First-principles data

[r2SCAN+rVV10] La2NiBi in Pnma, (100) surface, ending in Bi over La and Ni: isotropic surface stress f (tensile positive) = 0.6 N/m
[r2SCAN+rVV10] Ba2SrCaSe4 in P2/m, (20-1) surface plane, outermost layer a half layer of SrCa, subsurface Se: isotropic surface stress f (tensile positive) = -0.4 N/m
[r2SCAN meta-GGA] MnFeCo2 in P4/mmm, (101) surface plane, outermost layer a half layer of Fe, subsurface Co: isotropic surface stress f (tensile positive) = 1.1 N/m
[r2SCAN meta-GGA] Sr3Al2Ge2 in Immm, (013) surface plane, outermost layer Sr, subsurface Al: isotropic surface stress f (tensile positive) = 0.3 N/m